Computed values

Within AM05, RbKN₂F (C2/m) (remark: doubtful: it includes the strain energy of another functional's geometry) is found to have a mixing energy relative to K₂N₂F and Rb₂N₂F in the C2/m structure of 4.426 meV/atom.